Simulation summary

Task: estimate the the study of adsorption in HSE06 (starting from r2SCAN's structures) result for the (001) surface of Nb3Te2 (space group I4/mmm).
Answer: Ead of H using HSE06 0.28 eV, Ead of N using HSE06 2.29 eV and E_ads(H) − E_ads(N) (HSE06) -2.01 eV

Q: What does the study of adsorption in HSE06 (starting from r2SCAN's structures) give for the (212) facet of hafnium nitride (Hf₇N₈) (space group P1̄)?
A: The Ead of H using HSE06 is -0.41 eV, the Ead of S using HSE06 is -1.43 eV and the E_ads(H) − E_ads(S) (HSE06) is 1.02 eV.

Q: What does the study of adsorption in HSE06 (starting from r2SCAN's structures) give for the (103) surface of TaIr3Al2 (space group P4/mmm)?
A: The Ead of H using HSE06 is -0.95 eV, the Ead of S using HSE06 is -3.006 eV and the E_ads(H) − E_ads(S) (HSE06) is 2.05 eV.

Q: What does the study of adsorption in HSE06 (starting from r2SCAN's structures) give for the (001) facet of calcium nickel silicide (Ca₂Ni₃Si₂) (space group Pmma)?
A: The Ead of H using HSE06 is -0.72 eV, the energy of adsorption of CO from the Heyd–Scuseria–Ernzerhof (HSE06) functional is -0.94 eV and the HSE06 adsorption energy difference E_ads(H) − E_ads(CO) is 0.22 eV.